Crystal & Space group & Case & Theory & Remark & Surface energy per unit area [J/m^2] & expt. \\
\hline
tetragonal TiSrO$_3$ (100) surface & I4/mcm & 5.6 Å thick & DFT-PBE & - & 0.78 & - \\
InRbTe$_2$ (101) surface & I4/mcm & 11.3 Å thick & DFT (LDA) & doubtful: it includes the strain energy of another functional's geometry & 0.38 & - \\
Pt$_3$V (111) surface & Pm$\bar{3}$m & 6.8 Å thick & DFT-PBEsol & doubtful: it includes the strain energy of another functional's geometry & 2.31 & - \\
Ga$_2$InN$_3$ (100) surface & Cmc2$_1$ & 5.0 Å thick & PET-OMat-S (machine-learned potential) & - & 1.56 & - \\
MoWC (010) surface & Pna2$_1$ & 6.1 Å thick & DFT-PBE & - & 3.11 & - \\
hcp Cd & P63/mmc & (0001) surface, 13.2 Å film & RPBE & - & 0.13 & Cd (phase not stated): mean surface energy 0.675 J/m² (563 to 573 K) \\
trigonal CsI2In(10-10) slab & P-3m1, trigonal & film 13.4 angstroms in thickness & DFT-PBE & - & 0.07 & - \\
Al$_3$Rh (110) surface & P4/mmm & 8.0 Å thick & DFT-PBEsol & - & 1.66 & - \\
Au & Fm-3m & (001) surface, 10.3 Å film & rSCAN & doubtful: it includes the strain energy of another functional's geometry & 1.03 & Au (Fm-3m): mean surface energy 1.4 J/m² (solid-vapor) \\
CaCl$_2$ (111) surface & Fm$\bar{3}$m & 15.3 Å thick & PW91 & doubtful: it includes the strain energy of another functional's geometry & 0.14 & - \\
bcc Fe & Im-3m & (111) surface, 4.9 Å film & DFT-PBEsol & - & 3.18 & Fe (δ, Im-3m): mean surface energy 1.91 J/m² (at melting point, in argon, zero creep) \\
Ga$_2$InSb$_3$ (010) surface & Imm2 & 13.5 Å thick & PBE+D3(BJ) & doubtful: it includes the strain energy of another functional's geometry & 0.61 & - \\
ZrSe$_2$ (100) surface & P2$_1$/c & 19.2 Å thick & DFT (LDA) & doubtful: it includes the strain energy of another functional's geometry & 0.62 & - \\
NiIrSi$_2$ (100) surface & Pmn2$_1$ & 7.0 Å thick & DFT-PBE & - & 1.98 & - \\
BaS (11$\bar{2}$0) surface & P6$_3$/mmc & 4.4 Å thick & DFT-PBE & doubtful: it includes the strain energy of another functional's geometry & 0.46 & - \\
w-AlN (10$\bar{1}$0) surface & - & 5.4 Å thick & DFT-PBE & - & 1.96 & - \\
SnTiS$_4$ (110) surface & Imma & 5.1 Å thick & DFT-PBEsol & - & 0.37 & - \\
epsilon-Hf$_3$N$_2$ (11$\bar{2}$0) surface & - & 9.6 Å thick & DFT (r2SCAN) & - & 2.65 & - \\
periclase (MgO) & - & (001) surface, 10.5 Å thick & DFT-PBE & doubtful: it includes the strain energy of another functional's geometry & 0.81 & surface energy 1.15 J/m² (rock-salt, (001) face) \\
B1 ZrC (001) surface & - & 14.1 Å thick & DFT-PBE & - & 1.58 & ZrC (Fm-3m): mean surface energy 0.9 J/m² \\
C40 CrSi$_2$ (0001) surface & P6$_2$22 & 4.2 Å thick & BLYP & doubtful: it includes the strain energy of another functional's geometry & 1.21 & - \\
B2 AlCo (110) surface & - & 8.0 Å thick & DFT-PBE & - & 2.17 & - \\
rock-salt PbSe & Fm-3m & (110) surface, 8.7 Å film & SevenNet-l3i5 (machine-learned potential) & - & 0.23 & - \\
TiSi (010) surface & Cmmm & 8.4 Å thick & DFT-PBEsol & doubtful: it includes the strain energy of another functional's geometry & 1.50 & - \\
alpha-VSr$_2$O$_4$ (001) surface & I4/mmm & 12.6 Å thick & PET-OMat-S (machine-learned potential) & - & 0.57 & - \\
PbCdSc$_4$ (11$\bar{2}$0) surface & P$\bar{6}$m2 & 7.5 Å thick & CHGNet 0.3.0 (machine-learned potential) & - & 0.62 & - \\
ordered W$_{0.8}$Mo$_{0.2}$ (0001) surface & R$\bar{3}$m & 9.1 Å thick & EAM (force field) & - & 3.34 & - \\
HfVO4 & P21 & (001) surface, 14.9 Å film & DFT (r2SCAN) & doubtful: it includes the strain energy of another functional's geometry & 2.66 & - \\
monoclinic HfO2 & P21/c & (010) surface, 10.4 Å film & DFT (LDA) & - & 3.13 & - \\
ZrFe$_2$Si$_2$ (100) surface & I4/mmm & 7.6 Å thick & DFT-PBEsol & doubtful & 2.92 & - \\
ordered PtGe$_{0.5}$Si$_{0.5}$ (100) surface & Pmma & 9.8 Å thick & r2SCAN+rVV10 & doubtful: it includes the strain energy of another functional's geometry & 0.92 & - \\
ordered W$_{0.5}$Mo$_{0.5}$N (11$\bar{2}$0) surface & P3m1 & 8.7 Å thick & MACE-MPA-0 (machine-learned potential) & - & 1.30 & - \\